Computed values

Task: estimate the r²SCAN result for Zr₂Si₂TeS (P4mm).
Answer: CIE 1976 lightness 70, CIELAB a* 0.00, yellowness (b*) -1 and C*ab 1